Relaxed structures from a DFT study of these cases:
- an O dangling bond (backed by two Al) with added H near the interface of amorphous Al2O3 on monolayer WSe2
- an O dangling bond (backed by two Al) near the interface of amorphous Al2O3 on monolayer WSe2

They can include metastable forms and reference structures, such as a clean host or a free molecule. Learned potentials proposed many of the starting structures, and made any amorphous part.

A periodic cell (Al64H8O100Se32W16), relaxed in r2SCAN+rVV10:
220
Lattice="13.1978 0 0 0 11.4296 0 0 0 19.3007" pbc="T T T"
Se 4.003 6.645 1.535
Se 2.344 9.528 1.544
Se 5.653 9.531 1.526
Se 0.717 0.944 1.607
Se 3.998 0.959 1.557
Se 7.313 0.968 1.56
Se 10.609 0.967 1.6
Se 2.344 3.804 1.572
Se 5.655 3.803 1.568
Se 8.95 3.826 1.606
Se 12.237 3.846 1.64
Se 0.689 6.667 1.585
Se 7.316 6.654 1.552
Se 10.603 6.691 1.612
Se 8.963 9.533 1.556
Se 12.246 9.541 1.575
W 5.654 0.004 3.212
W 8.944 0.002 3.236
W 3.999 2.859 3.237
W 7.301 2.86 3.25
W 2.364 5.71 3.228
W 5.655 5.716 3.221
W 0.705 8.584 3.23
W 4.005 8.559 3.186
W 7.295 8.571 3.199
W 2.371 11.423 3.236
W 12.258 0.002 3.26
W 0.713 2.864 3.266
W 10.591 2.867 3.276
W 8.949 5.728 3.261
W 12.244 5.737 3.283
W 10.602 8.591 3.253
Se 0.725 0.949 4.909
Se 4.018 0.949 4.9
Se 7.29 0.946 4.902
Se 10.587 0.945 4.92
Se 2.365 3.818 4.921
Se 5.645 3.818 4.905
Se 8.934 3.818 4.935
Se 12.254 3.818 4.944
Se 0.726 6.678 4.897
Se 4.011 6.67 4.877
Se 7.285 6.689 4.896
Se 10.59 6.697 4.937
Se 2.384 9.502 4.874
Se 5.636 9.518 4.855
Se 8.917 9.518 4.879
Se 12.261 9.531 4.918
H 1.406 7.535 7.04
H 1.72 11.148 7.128
H 9.543 6.238 7.444
O 12.345 0.573 7.683
H 7.447 8.482 7.744
O 6.966 9.327 7.795
O 9.707 10.263 7.771
O 1.483 10.524 7.826
O 1.399 2.219 7.918
O 9.451 5.422 7.943
O 1.325 7.604 8.005
Al 10.627 0.398 8.063
O 6.858 6.104 8.136
O 4.216 7.481 8.124
O 9.093 1.123 8.229
O 6.61 0.433 8.313
O 11.641 3.209 8.348
O 7.058 3.372 8.321
O 12.034 5.98 8.346
O 4.276 1.91 8.406
O 12.129 8.95 8.352
Al 8.027 10.865 8.37
Al 12.967 2.156 8.456
O 4.38 4.709 8.538
Al 5.319 8.91 8.499
O 4.221 10.277 8.615
Al 13.002 10.544 8.591
Al 5.364 3.272 8.706
Al 12.863 7.371 8.734
Al 10.911 4.72 8.836
Al 7.934 4.943 8.815
Al 5.356 6.279 8.897
Al 5.048 0.39 8.992
Al 2.602 1.989 9.084
Al 8.243 2.316 9.114
Al 2.726 7.303 9.054
Al 10.562 9.427 9.059
Al 2.444 10.255 9.374
O 9.301 3.685 9.539
O 11.348 11.012 9.651
O 5.935 7.99 9.835
O 2.299 5.821 9.877
O 9.745 8.182 9.885
O 2.691 0.455 10.026
O 0.717 10.056 10.033
O 8.341 10.455 10.111
O 13.143 1.706 10.229
Al 3.591 4.583 10.204
O 2.878 8.645 10.223
O 2.461 3.158 10.44
O 5.27 3.353 10.536
O 0.104 7.396 10.484
O 5.086 0.595 10.737
O 7.717 1.717 10.655
O 7.581 4.997 10.667
O 10.626 5.477 10.66
O 4.905 5.891 10.658
Al 11.937 0.69 11.148
Al 0.991 5.945 11.132
Al 8.497 8.929 11.124
Al 9.212 4.404 11.246
O 0.043 4.421 11.267
Al 10.669 7.224 11.29
Al 13.164 9.177 11.387
Al 8.534 0.251 11.454
Al 0.888 2.76 11.508
Al 5.729 7.623 11.511
Al 6.125 1.782 11.558
Al 6.009 4.716 11.596
Al 3.505 0.571 11.672
O 10.22 0.89 11.662
O 11.437 8.825 11.711
O 9.054 7.423 11.985
Al 2.974 8.633 12.015
O 6.872 8.895 12.039
O 10.421 3.437 12.162
Al 11.706 4.689 12.178
O 12.616 10.799 12.249
O 3.59 10.321 12.415
O 1.994 6.182 12.504
O 9.05 10.055 12.495
O 7.039 0.401 12.568
O 1.854 0.968 12.555
O 12.538 1.812 12.65
O 4.362 7.754 12.648
O 1.292 8.835 12.56
O 6.585 3.258 12.658
O 6.424 6.319 12.656
O 11.648 6.442 12.663
O 4.292 1.852 12.808
O 4.492 4.735 13.034
O 1.777 3.425 13.071
O 8.731 5.071 13.137
Al 10.81 9.968 13.077
Al 10.573 1.886 13.227
Al 8.086 6.709 13.176
Al 0.299 0.469 13.482
Al 7.351 9.619 13.619
Al 2.619 5.08 13.723
O 8.715 2.167 13.787
O 12.203 4.257 13.835
Al 4.985 6.435 13.821
Al 2.723 1.927 13.902
Al 5.181 3.181 13.925
Al 7.938 3.736 13.913
O 10.793 0.046 14.059
Al 3.936 10.348 14.147
Al 7.493 0.967 14.155
Al 11.796 7.035 14.296
Al 1.167 8.94 14.3
Al 0.469 3.523 14.379
O 7.88 8 14.367
O 10.961 8.657 14.383
O 5.565 9.927 14.64
O 0.479 10.518 14.719
O 3.551 6.165 14.848
O 7.916 10.838 14.805
O 3.319 0.429 14.879
O 0.928 1.835 14.865
O 6.126 1.779 14.942
O 6.537 4.284 14.874
O 2.866 9.072 14.859
O 10.972 2.29 14.985
O 3.648 3.173 14.962
O 1.396 4.879 15.048
O 0.202 7.612 14.957
Al 11.198 4.032 15.329
O 11.088 5.917 15.487
O 5.832 6.928 15.471
Al 10.63 0.622 15.742
O 9.391 4.149 15.921
Al 7.552 7.61 16.108
Al 10.554 8.917 16.128
O 12.786 3.587 16.254
O 8.948 1.176 16.419
Al 4.383 6.407 16.361
Al 5.755 10.119 16.42
O 9.402 7.678 16.541
Al 0.185 10.548 16.549
O 12.236 0.497 16.552
Al 6.61 4.675 16.578
O 9.92 10.45 16.55
Al 8.228 10.884 16.558
Al 3.204 0.497 16.652
Al 6.072 1.739 16.716
Al 0.273 1.831 16.666
Al 3.608 3.458 16.723
Al 0.875 4.79 16.721
Al 9.644 5.906 16.68
Al 3.018 8.938 16.678
Al 0.176 7.78 16.782
O 7.173 9.191 16.842
O 7.759 5.951 16.899
O 12.142 9.044 16.895
Al 8.956 2.796 17.024
O 4.834 4.77 17.008
O 1.332 9.145 17.021
O 4.058 10.363 16.982
O 6.586 0.126 17.099
O 1.5 0.476 17.089
O 4.321 1.849 17.172
O 7.144 3.08 17.273
O 2.013 3.6 17.36
O 3.73 7.579 17.38
O 0.361 6.242 17.485
O 10.233 2.837 18.219
O 10.483 5.442 18.16
H 11.391 5.767 18.219
H 11.777 2.342 18.349
O 12.778 2.15 18.404
H 10.42 3.798 18.391
H 13.168 2.872 18.916
